{"compound": "Ca2BiO2(AsO4)", "space_group": "Cmc21", "system": "Sm(Ca)", "method": "r2SCAN with HSE06 band edges", "number of unpaired electrons outside 4f shells in charge state +1": 0.00, "number of unpaired electrons outside 4f shells in charge state 0": 1, "number of unpaired electrons outside 4f shells in charge state -1": 0.00}
{"compound": "Al₃SmPb₂O₈", "space_group": "Pn3̄m", "system": "Pb-on-Sm antisite defect", "method": "r2SCAN with HSE06 band edges", "remark": "The perfect crystal gains by a distortion that a defect or a carrier set off in another calculation, so it is probably unstable at 0 K, and these numbers are for the undistorted form", "number of unpaired electrons outside 4f shells in charge state +1": 0.00, "number of unpaired electrons outside 4f shells in charge state 0": 1, "number of unpaired electrons outside 4f shells in charge state -1": 0.00}
{"compound": "Ca2TiSnSi2O10", "space_group": "P-1", "system": "Pr on Ca's site", "method": "r2SCAN with HSE06 band edges", "remark": "further charges may be stable", "number of unpaired electrons outside 4f shells in charge state +1": 0.00, "number of unpaired electrons outside 4f shells in charge state 0": 1}
{"compound": "WSnCu₆S₈", "space_group": "F4̄3m", "system": "Sm incorporated on the Cu sublattice", "method": "r2SCAN with HSE06 band edges", "remark": "further charges may be stable", "number of unpaired electrons outside 4f shells in charge state +2": 0.00, "number of unpaired electrons outside 4f shells in charge state +1": 1, "number of unpaired electrons outside 4f shells in charge state 0": 0.00}
{"compound": "alpha-Tb2S3", "system": "Mg(Tb), site 4c at 0.01 0.25 0.19", "method": "r2SCAN with HSE06 band edges", "number of unpaired electrons outside 4f shells in charge state +1": 0.00, "number of unpaired electrons outside 4f shells in charge state 0": 1, "number of unpaired electrons outside 4f shells in charge state -1": 0.00}
{"compound": "2H-MoS2", "space_group": "P63/mmc", "system": "Er(Mo)", "method": "r2SCAN+rVV10 with HSE06 band edges", "remark": "further charges may be stable", "number of unpaired electrons outside 4f shells in charge state 0": 1}
{"compound": "AgMgAsO4", "space_group": "I-4", "system": "Er on Ag's site", "method": "r2SCAN with HSE06 band edges", "number of unpaired electrons outside 4f shells in charge state +2": 0.00, "number of unpaired electrons outside 4f shells in charge state +1": 1, "number of unpaired electrons outside 4f shells in charge state 0": 0.00}
{"compound": "NdB3O6", "space_group": "C2/c", "system": "Co on Nd's site", "method": "r2SCAN with HSE06 band edges", "number of unpaired electrons outside 4f shells in charge state 0": 4, "number of unpaired electrons outside 4f shells in charge state -1": 3, "number of unpaired electrons outside 4f shells in charge state -2": 2, "number of unpaired electrons outside 4f shells in charge state -4": 2}